PtRhRuTa [Pmmm]; r2SCAN; average Bader volume of Ta: 12.0 Å³; average Bader volume of Ru: 14.8 Å³; average Bader volume of Rh: 14.9 Å³; average Bader volume of Pt: 17.3 Å³
Hf3Ni4Bi2Sb2 [I-42m], 121Sb Mössbauer spectrum; r2SCAN; isomeric shift of Sb referred to InSb: 2.44 mm/s; quadrupolar coupling constant at the Sb nucleus: 2.94 mm/s; electric field gradient Vzz at Sb: -6.71 ×10²¹ V/m²; (Vxx − Vyy)/Vzz at the Sb site: 0.32
Ca8RhSn2 [C2/m]; r2SCAN; E_form: -0.48 eV/atom
GaIn4Ag3Ba2 [P-4m2]; r2SCAN; ρ_calc: 6.99 g/cc
ThP7 (thorium heptaphosphide) [P2_12_12_1]; r2SCAN; ρλ figure of merit along the worst transport axis: 247 ×10⁻¹⁶ Ω m²
Ga2Sr3Sb4 [C2/c]; r2SCAN+rVV10 shifted to the HSE06 gap; zero-frequency electronic refractive index: 3.38; electronic dielectric constant: 11.4; index of refraction at 589 nm: 4.33; Δn(λ → ∞): 0.290; 589 nm birefringence: 0.830; threshold energy for direct absorption of 1 per micrometer: 1.31 eV
V4Mo [R-3m]; r2SCAN; unscreened free-carrier plasma energy ħω_p: 5.30 eV; minimum unscreened ħω_p over polarizations: 4.97 eV; lowest plasmon energy ħω_pl: 10.82 eV; solar absorptivity of the opaque material: 35 %; visible light transmittance of a 10 nm film: 17 %; width of the photon-energy range with hyperbolic dispersion: 0.00 eV
NaAgC5O5·2H2O [Pbcm]; HSE06; computed energy gap: 2.52 eV
ULaKS4 [Imma]; r2SCAN+rVV10; E(VB) − E(VB−1) in the spin channel of the valence-band maximum: 0.10 eV
TiCoRuGa [F-43m]; r2SCAN; average Bader volume of Ti: 8.9 Å³; average Bader volume of Co: 13.2 Å³; average Bader volume of Ru: 17.7 Å³; average Bader volume of Ga: 12.0 Å³
InBiRb2Te4 [I-42m]; r2SCAN+rVV10; occupied In 5s band center relative to the valence band maximum: -5.97 eV; number of electrons in occupied 5p states per In atom: 1.8; number of electrons in occupied 5s states per Te atom: 1.8; occupied Te 5s band center relative to the valence band maximum: -10.62 eV; number of electrons in occupied 5p states per Te atom: 4.6; occupied Te 5p band center relative to the valence band maximum: -2.07 eV
Ag2Zr [Cmcm]; r2SCAN; volume: 18.8 Å^3/atom
Np4Na3O12 [C2/c]; r2SCAN; E_form: -2.96 eV/atom
In2NbZr [P4/mmm]; r2SCAN; Zr 4d PDOS at EF (states/eV/Zr atom): 0.57; Nb 4d PDOS at EF (states/eV/Nb atom): 0.85; In 5s PDOS at EF (states/eV/In atom): 0.009; In 5p PDOS at EF (states/eV/In atom): 0.11
K4V2O3(SO4)4 [P-1]; r2SCAN; number of electrons in occupied 3p states per K atom: 6.0; occupied K 3p band center relative to the valence band maximum: -10.79 eV; number of electrons in occupied 3d states per V atom: 2.9; occupied V 3d band center relative to the valence band maximum: -3.51 eV; number of electrons in occupied 3p states per S atom: 1.2; occupied S 3p band center relative to the valence band maximum: -5.95 eV
ScYTeSe [R3m]; r2SCAN; average Bader volume of Y: 16.1 Å³; average Bader volume of Sc: 13.5 Å³; average Bader volume of Te: 38.0 Å³; average Bader volume of Se: 31.2 Å³